First-principles data

Li3In2CoO6 (C2/m) | PET-OMAD-S (machine-learned potential) | volume: 10.0 A^3/atom
Se (#12) | r2SCAN | ⟨v<sub>F</sub>⟩: 5.967 10⁵ m/s
eta2-AlCu (#12), +2.4% uniaxial strain along [001], other dimensions held | PBE | DOS within ~0.2 eV of E<sub>F</sub>: 0.201 states/eV per atom
ZrSnSe<sub>4</sub> (#164), +2% biaxial strain in the (0001) plane | PBE0 | computed E<sub>gap</sub>: 1.59 eV
4H-SiC, -1% uniaxial strain along [11-20] | GFN1-xTB (tight binding) | lowest zone-center optical phonon frequency (negative if imaginary): 168.8 cm⁻¹
MgSi2 (P-3m1) | WC (remark: without LO-TO splitting) | highest phonon wavenumber at q = 0 (without LO–TO splitting): 443 cm⁻¹
HfSi<sub>2</sub>O<sub>6</sub> (#5), +1.6% biaxial strain in the (001) plane | PET-OMAD-S (machine-learned potential) | volume: 15.9 A^3/atom
Bi<sub>3</sub>TiTe<sub>6</sub>, two-dimensional structure | PBEsol | mean nearest-neighbour distance: 2.918 angstrom | vertical distance between the top and bottom atoms: 7.304 angstrom | length of lattice vector a: 4.194 angstrom | b-axis lattice constant: 7.480 angstrom | average nearest-neighbor distance at the 6-coordinate Ti site: 2.845 angstrom